First-principles data

H2O2* → 2 OH* on CH2CHCH2-precovered Ir(111) (2.9 CH2CHCH2/nm²), 1.03 nm² surface supercell; RPBE//rev-vdW-DF2 (remark: any barrier to entering the layer is left out); energy of the activated complex relative to the reactant in the gas phase: 0.46 eV
Mn_4/(2×2)-O/Ru(0001) (θ_O = 0.25 ML, O at hcp sites), most stable structure that is 3D or stands on the surface; r²SCAN+rVV10 (remark: the slab's magnetism may be an artefact); minimum Mn–Mn distance within the cluster: 2.56 Å; distance to the nearest surface O atom: 1.94 Å; net Bader charge of the cluster: 1.87 e; μ_spin(cluster), Hirshfeld: 0.5 Bohr magnetons; E_adh (vs. isolated cluster at its as-adsorbed geometry, positive if bound): 8.43 eV
(101) surface of α-cristobalite SiO2 with 4.9 Q³ silanols/nm², band of the Mo-O stretch of OH bonded to Mo (mixed with the motion of the slab's own bonds; one mode per cell) at the reacting site after the step O-MoCl3(OH)* + H2O → O-MoCl2(OH)2* + HCl (earlier: MoCl5 binds at O-H and loses Cl as HCl, then H2O replaces the grafted group's Cl with OH, releasing HCl), 1.6 nm² supercell; PBEsol (remark: such values missed their lab check in r2SCAN+rVV10; the product may have lower forms; less sure, as it couples to atoms that were held); harmonic frequency: 682 cm-1
a parallel bilayer of MgBr2 on SnSe2 with its upper layer shifted 5/6 of the cell's long diagonal from AbC CaB stacking, sites lettered from the bottom, anions in capitals, strained to a common lattice, AbC AbC is at 1/3; r²SCAN+rVV10 (remark: not checked against measurements); stacking energy relative to AbC AbC: 37.77 meV per unit cell; vdW gap d_vdW (atomic plane to atomic plane): 3.652 Å; electrostatic potential difference (vacuum above minus vacuum below): 66.5 mV